First-principles data

CaBi2O4 [Fdd2], (010) surface, 8.9 Å film by HISS+SOC => theoretical smallest direct gap 3.442 eV
NiRh3(110) surface [Pmmm], t_film = 8.6 Å by HSE06 hybrid DFT => work function 5.04 eV
V2TaSi6(001) surface [C222], t_film = 12.8 Å by HSE06 hybrid DFT => density of states within about 0.2 eV of the Fermi level 0.349 states/eV per atom
NbK2FrO4(100) surface [I-42m], t_film = 6.5 Å by HSE06 hybrid DFT => surface energy 0.27 J/m²
MnMg2I6, neutral V_I in a sheet, 36-atom supercell by DFT (PBEsol) => theoretical widest gap near the Fermi level 1.568 eV, theoretical gap between filled and empty levels 0.000 eV
Rh2BaSb [R-3m] by HSE06 hybrid DFT => density of states within about 0.2 eV of the Fermi level 0.284 states/eV per atom, mean Fermi velocity 5.445 10⁵ m/s
ZnCu2AuY4 [R-3m] by MS-PBEl => theoretical band gap 0.00 eV
SnSi3O8 [C2], neutral V_Si (site 1 of 2), 24-atom supercell by r2SCAN meta-GGA (remark: doubtful) => largest spin moment on one atom 0.805 μB